DFT results

Formula	Functional	Remark	Thermochemical threshold Eth(0 K) [eV]
gas-phase dissociative electron attachment e⁻ + SiF3(OEt) → SiF2(OEt)⁻ + F	CCSD(T)//ωB97X-D3(BJ)	not checked against measurements	5.06